C₁₃H₂₄OS₂ (No. 4)
functional: hybrid DFT (HSE06)
calculated E_g: 5.70 eV

Sc-Rh-Ag compound Sc₆Rh₂Ag (No. 71)
functional: DFT (r2SCAN)
calculated E_g: 0.00 eV

Pb₄TlSb₃O₁₃ (No. 160)
functional: hybrid DFT (HSE06)
calculated E_g: 2.32 eV

C₃H₃AgN₂O₃S (No. 14)
functional: hybrid DFT (HSE06)
calculated E_g: 4.94 eV